Computed values

Mo(S) Σ3 (111)/[1-10] symmetric tilt grain boundary, bcc Mo host with S at the boundary (A = 0.69 nm² per solute) was studied in r2SCAN meta-GGA (remark: this method missed its lab check), where its lowest segregation energy, referenced to a substitutional site in bulk Mo (negative values favour segregation) equals -2.29 eV.